Computed values

At the PBEsol level, orthorhombic ordered Ta₀.₅Nb₀.₅N (Pmma, #51) shows a DOS within ~0.2 eV of E_F of 0.187 states/eV per atom, a Hill-averaged shear modulus G_H of 221.8 GPa, an isotropic Young's modulus in the Voigt–Reuss–Hill (VRH) scheme of 550.2 GPa, a Poisson's ratio (Hill) of 0.240, a longitudinal sound velocity v_l (polycrystalline) of 7.351 km/s and a speed of sound (shear waves, polycrystal) of 4.297 km/s.
At the PBE level, β-Pt₂Si (+2.4% equibiaxial strain in (0001)) shows a DOS within ~0.2 eV of E_F of 0.200 states/eV per atom, a strain energy per atom of 8.031 meV per atom and an avg. in-plane stress (+ = tension) of 3.756 GPa.
At the PBEsol level, Cu2NiSn (Pmmn) shows a DOS within ~0.2 eV of E_F of 0.416 states/eV per atom.
According to PBE, trigonal Cd₃SiS (P3m1, #156) has a DOS within ~0.2 eV of E_F of 0.404 states/eV per atom.
At the PW91 level, rhombohedral AuPd₄ (R3̄m, #166) shows a DOS within ~0.2 eV of E_F of 1.757 states/eV per atom.
At the PBE level, Hg6PAs (P-6m2) (on the lattice of Ag6PAs) shows a DOS within ~0.2 eV of E_F of 0.330 states/eV per atom.
At the RPBE+D3 level, LaLi2In (Fm-3m) (at 2 GPa) shows a DOS within ~0.2 eV of E_F of 0.273 states/eV per atom and an avg. Fermi velocity v_F of 3.793 10⁵ m/s.
At the optB86b-vdW level, cubic BaSrFeBiO₆ (F4̄3m, #216) (pressure: 2 GPa) (remark: not the ground state; doubtful) shows a DOS within ~0.2 eV of E_F of 0.194 states/eV per atom and a spin polarization near E_F of -81.22 %.
At the revPBE level, cubic Ag₃SbTe₄ (Pm3̄m, #221) (remark: doubtful) shows a DOS within ~0.2 eV of E_F of 0.446 states/eV per atom.
According to LDA, Sn2PbSi5 (Cmm2) (-1% biaxial strain in the (001) plane) has a DOS within ~0.2 eV of E_F of 0.073 states/eV per atom.
According to PBEsol, orthorhombic TiCr₂MoN₄ (Pmm2, #25) (remark: doubtful: the average over energy may be far from the value at the Fermi level itself, and can even change the other way) has a DOS within ~0.2 eV of E_F of 0.451 states/eV per atom.
According to PBEsol, monoclinic IrPtSi₂ (P2₁/m, #11) (-1.5% equibiaxial strain in (100)) has a DOS within ~0.2 eV of E_F of 0.151 states/eV per atom, a strain energy per atom of 8.737 meV per atom and an avg. in-plane stress (+ = tension) of -6.454 GPa.
According to PBEsol, orthorhombic LaIn₂ (Imma, #74) has a DOS within ~0.2 eV of E_F of 0.739 states/eV per atom and a melting temperature T_m of 1224 K. Experiment gives LaIn2 (phase not stated) a melting point of 1153 °C (incongruent, peritectic).
According to PBEsol, a 2D sheet of PdNb₂Se₆ has a DOS within ~0.2 eV of E_F of 0.214 states/eV per atom.
According to PBE, Ga2CO (P3m1) has a DOS within ~0.2 eV of E_F of 0.126 states/eV per atom.
According to WC, PtIn2 (Fm-3m) has a DOS within ~0.2 eV of E_F of 0.399 states/eV per atom and an avg. Fermi velocity v_F of 10.92 10⁵ m/s.